Computed values

MACE-MPA-0 (machine-learned potential) gives orthorhombic MgRuGa [Pmmm, #47] (+2.4% isotropic strain within the (100) plane) a wavenumber of the lowest-lying optical phonon at the Brillouin zone centre (negative if imaginary) of 136.6 cm⁻¹.